DFT results

| Formula | Space group | Case | Method | Remark | Result |
|---|---|---|---|---|---|
| Cr<sub>2</sub>TaNbC<sub>4</sub>(11-20) slab | R-3m | 4.6 Å thick film | HISS | doubtful: it includes the strain energy of another functional's geometry | surface energy 4.2 J/m2 |
| GaVO<sub>4</sub> | Pnc2 | - | rSCAN | doubtful: it includes the strain energy of another functional's geometry | energy of formation -2.3 eV/atom |
| Li<sub>6</sub>NCl<sub>3</sub> | P-3m1 | neutral Cl<sub>N</sub>, 40 atoms/cell | DSH | doubtful: a hybrid seldom loses a moment, so this one has probably kept a false state from its start | calculated gap between filled and empty levels 0.000 eV; net spin moment of the cell 0.000 μB; largest spin moment on one atom 0.000 μB |
| KFeO<sub>2</sub> | I-42d | Mn<sub>Fe</sub>, on 1 of 8 sublattice sites | DFT-r2SCAN | - | calculated widest gap near the Fermi level 1.538 eV; calculated gap between filled and empty levels 1.538 eV |
| UO<sub>2</sub>Br | Cmcm | two-dimensional crystal, 1-layer-thick film | HSE06+D3(BJ) | - | ionization energy 7.8 eV |
| BaZn<sub>2</sub>Sb<sub>2</sub>(0 1 0) slab | Pnma | 6.7 Å thick film | DFT (LDA) | - | electron affinity 3.4 eV |
| PdPtCuAl | Fmmm | - | mBEEF | - | density of states within about 0.4 eV of the Fermi level 0.242 states/eV per atom; energy of mixing from Pt2CuAl and Pd2CuAl in the Pmmm structure -11.20 meV/atom |
| TiTaC | R3m | Nb<sub>Ta</sub> (site 1 of 2), on 1 of 8 sublattice sites | HSE12 | - | density of states within about 0.4 eV of the Fermi level 0.389 states/eV per atom |
| wurtzite-stannite Ag<sub>2</sub>HgSnSe<sub>4</sub> | - | Sb<sub>Ag</sub>, on 1 of 8 sublattice sites | DFT-HSE06 | doubtful: it includes the strain energy of another functional's geometry | substitution energy 1.6 eV |
| Ga<sub>4</sub>NAs<sub>3</sub> | Amm2 | Si<sub>Ga</sub> (next to 2 N), on 1 of 16 sublattice sites | DFT (LDA) | doubtful: it includes the strain energy of another functional's geometry | substitution energy -0.2 eV |
| AuCu<sub>4</sub>Zn<sub>4</sub> | I4/mmm | In<sub>Zn</sub>, on 1 of 12 sublattice sites | DFT-r2SCAN | - | density of states within about 0.4 eV of the Fermi level 0.263 states/eV per atom |
| NiAs-type AuSn | - | Ag<sub>Au</sub>, dopant: Ag, 12.5% | DFT-r2SCAN | - | density of states within about 0.4 eV of the Fermi level 0.355 states/eV per atom |
| Zr<sub>2</sub>TiNi | P4mm | - | DFT-PBEsol | - | volume 17 Å³/atom |
| Al2AsSb | P3m1 | (11-20) surface, 6.3 Å film | DFT-PBEsol | - | surface energy 0.6 J/m2 |
| PtCoCu<sub>2</sub>Al<sub>4</sub> | I4/mmm | - | DFT-HSE06 | - | calculated band gap 0.0 eV |
| Co<sub>3</sub>AgCu<sub>2</sub>(11-20) slab | P3m1 | 7.7 Å thick film | optPBE-vdW | - | calculated band gap 0.0 eV |